Task: estimate the r²SCAN result for Ge2 Pd1 Ti2(100) (#127) (t<sub>film</sub> = 9.6 Å).
Answer: workfunction 3.73 eV

Task: estimate the GGA-PBEsol result for NaBa2O6At (Fm-3m).
Answer: cell volume per atom 15.1 Å³/atom

Q: What does r2SCAN-L give for Al3 Ni2 Sc1 (#194)?
A: The density of electronic states g(E) within roughly 0.4 eV on either side of the Fermi level is 0.416 states/eV per atom.

Task: estimate the r2SCAN+D3(BJ)-ATM result for a neutral O interstitial in Mo6PtAl (P-4m2) (32-atom cell).
Answer: density of electronic states g(E) within roughly 0.4 eV on either side of the Fermi level 0.613 states/eV per atom

Task: estimate the HSE result for the (100) surface of Rh2Pd (I4/mmm) (6.7 Å film).
Answer: density of electronic states g(E) within roughly 0.2 eV on either side of the Fermi level 1.137 states/eV per atom

Task: estimate the r²SCAN result for Ti2Pd3Ag (P4mm).
Answer: a-axis lattice constant 3.300 Å and c 8.625 Å

Task: estimate the HSE result for Ca1 Ge1 Pt1(001) (#14) (t<sub>film</sub> = 10.5 Å).
Answer: workfunction 3.67 eV

Task: estimate the HSE result for a neutral S vacancy (next to 3 Mo) in WMo3S2Te6 (Cm) (24-atom cell, from the pure elements) (remark: doubtful: it includes the strain energy of another functional's geometry).
Answer: formation energy E<sub>f</sub> 3.53 eV

Task: estimate the r²SCAN result for a Bi substitutional on Sn (Bi<sub>Sn</sub>) (site 2 of 3) in La2 Pd3 Sn4 Ti1 (#21) (1/12 substitution).
Answer: density of electronic states g(E) within roughly 0.4 eV on either side of the Fermi level 0.508 states/eV per atom

Q: What does GGA-PBEsol give for a Ti substitutional on vanadium (Ti<sub>V</sub>) (site 3 of 3) in Rh1 Ta4 V3 (#123) (1/12 substitution)?
A: The substitution energy E<sub>sub</sub> is 0.33 eV.

Task: estimate the r²SCAN result for a Te substitutional on Bi (Te<sub>Bi</sub>) (site 1 of 2) in Bi2 Na1 O6 Sc1 (#146) (1/8 substitution) (remark: doubtful).
Answer: substitution energy E<sub>sub</sub> -0.45 eV

Q: What does SevenNet-l3i5 (machine-learned potential) give for the (001) surface of B19 MoRh (Pmma) (4.8 Å film)?
A: The surface energy σ is 1.69 J m⁻².

Task: estimate the BEEF-vdW result for I substituting for S (site 2 of 3) in Cu2ZnSiS4 (Pmn21) (1 in 16).
Answer: net μ<sub>spin</sub> per cell 0.999 μ_B and largest local magnetic moment (spin contribution) 0.226 μ_B

Task: estimate the HSE12s result for Cd substituting for Zn in Mo3Zn (Pm-3n) (1 in 8) (remark: doubtful: the cell isn't fully relaxed).
Answer: density of electronic states g(E) within roughly 0.4 eV on either side of the Fermi level 0.427 states/eV per atom

Q: What does SOGGA11 give for ordered Zr<sub>0.5</sub>Ti<sub>0.5</sub>Se<sub>2</sub> (#10)?
A: The density of electronic states g(E) within roughly 0.4 eV on either side of the Fermi level is 0.241 states/eV per atom.

Q: What does r²SCAN give for Al1 Ru3 Ta2(101) (#123) (t<sub>film</sub> = 8.8 Å)?
A: The workfunction is 3.72 eV.